Calculated properties

compound	theory	remark	Schottky barrier height for electrons [eV]	Schottky barrier height for holes [eV]
YNi on GaN(0001)	r2SCAN with HSE06 band edges	this method failed its lab check	0.78	2.37
CuTe(001) [Pmmn]/GeO2(100) [P42/mnm] interface	r2SCAN+rVV10 with HSE06 band edges	this method failed a lab check: a barrier's change between two metals on one substrate	0.00	3.75